DFT results

PBEsol run on Sb3Sn (Pmm2, #25), neutral vacancy on the Sn sublattice, 32-atom cell, Sn-rich growth conditions (remark: doubtful: it relaxed to a cell whose proportions differ from the given one's by over 8%) finished: formation energy = 1.25 eV